crystal & system & method & remark & result \\
\hline
Cu self-diffusion along the Σ3 (111)[1-10] symmetric tilt grain boundary in fcc Cu & - & r2SCAN & this method missed its lab check & activation energy including any defect formation (along [1-10]) 1.94 eV; activation energy including any defect formation (along [11-2]) 1.94 eV; activation energy in the easiest direction minus the bulk's -0.02 eV \\
Mo self-diffusion along the coincidence interface of Mo(110) with Ru(0001) & matched at 15:16 surface cells, rotated by 24.7°, Ru strained by 3% and 0.9% & PBEsol & the same calculation in r2SCAN missed its lab check; an idealized interface & activation energy including any defect formation (along [-111]) 3.18 eV; activation energy including any defect formation (along [1-12]) 3.18 eV \\
Ir self-diffusion in bulk Ir & - & PBEsol & the same calculation in r2SCAN missed its lab check & activation energy including any defect formation 4.71 eV \\
Ag self-diffusion along the Σ5 (210)[001] symmetrical tilt grain boundary in face-centred cubic Ag & - & r2SCAN & this method missed its lab check & activation energy including any defect formation (along [001]) 0.53 eV \\
Mo self-diffusion along the Σ9 (221)[1-10] symmetric tilt grain boundary in bcc Mo & - & PBEsol & the same calculation in r2SCAN missed its lab check & activation energy including any defect formation (along [1-10]) 0.57 eV; activation energy including any defect formation (along [11-4]) 2.07 eV; activation energy in the easiest direction minus the bulk's -3.66 eV \\
O diffusion along the symmetric tilt grain boundary of hcp Ru with boundary plane (10$\bar{1}$2) and tilt axis [1$\bar{2}$10] & - & PBEsol & the same calculation in r2SCAN missed its lab check & activation energy including any defect formation (along [1-210]) 0.83 eV; activation energy including any defect formation (along [10-1-1]) 2.40 eV; activation energy in the easiest direction minus the bulk's -0.21 eV; activation energy in the easiest direction minus the bulk's, plus the segregation energy -1.53 eV \\
Mo self-diffusion along the coincidence interface of Mo(110) with N-terminated WC-type TaN(0001) & surface cell ratio 15:14, misorientation 0.4°, ε1 = 1.4% and ε2 = -0.7% in TaN & PBEsol & the same calculation in r2SCAN missed its lab check; an idealized interface & activation energy including any defect formation (along [-111]) 4.25 eV; activation energy including any defect formation (along [1-12]) 3.65 eV \\
Ni diffusion along the Σ9 (114)[1-10] symmetric tilt grain boundary in bcc W & - & RPBE & the same calculation in r2SCAN missed its lab check & activation energy including any defect formation (along [1-10]) 1.80 eV \\
intergranular diffusion of Pd in fcc Au along the (321)[$\bar{1}$11] symmetric tilt CSL boundary (Σ7) & - & RPBE & the same calculation in r2SCAN missed its lab check; may depend on the cell's width & activation energy including any defect formation (along [1-45]) 0.85 eV; activation energy in the easiest direction minus the bulk's -0.36 eV; activation energy in the easiest direction minus the bulk's, plus the segregation energy -0.32 eV \\
Al self-diffusion along the Σ3 (111)[1-10] symmetric tilt grain boundary in fcc Al & - & PBEsol & the same calculation in r2SCAN missed its lab check & activation energy including any defect formation (along [1-10]) 1.29 eV; activation energy including any defect formation (along [11-2]) 1.29 eV; activation energy in the easiest direction minus the bulk's -0.10 eV \\
Cu self-diffusion along the coincidence interface of Cu(111) with Ti(0001) & coincidence lattice with 4:3 surface cells, θ = 30°, ε(Ti) = -0.6%, -0.6% & PBEsol & the same calculation in r2SCAN missed its lab check; an idealized interface; metastable, as the host can rebuild around the defect & activation energy including any defect formation (along [-101]) 1.47 eV; activation energy including any defect formation (along [1-21]) 1.47 eV \\
Rh self-diffusion along the Σ3 (112)[1-10] symmetric tilt grain boundary in fcc Rh & - & r2SCAN & this method missed its lab check & activation energy including any defect formation (along [1-10]) 2.46 eV; activation energy including any defect formation (along [11-1]) 2.25 eV; activation energy in the easiest direction minus the bulk's -1.45 eV \\